- zirconium titanium niobium nitride Zr$_{2}$TiNbN$_{4}$ (space group P4mm), (110) surface plane, film thickness 4.4 Å: PBEsol calculated band gap 0.00 eV
- hafnium telluride HfTe$_{2}$ (space group P$\bar{3}$m1), Ta atom occupying a Hf lattice site (TaHf), 25% Ta-doped, under -2.4% (0001) epitaxial strain: LDA (VWN) density of states within about 0.4 eV of the Fermi level 0.402 states/eV per atom
- W-Rh-Pt-Ni compound WRhPtNi (space group I$\bar{4}$m2): MACE-MPA-0 (machine-learned potential) bulk modulus 292 GPa
- Nb2PtRh5 (space group Fmm2), close pair: r2SCAN (remark: doubtful: the average over energy may be far from the value at the Fermi level itself, and can even change the other way) density of states within about 0.4 eV of the Fermi level 0.570 states/eV per atom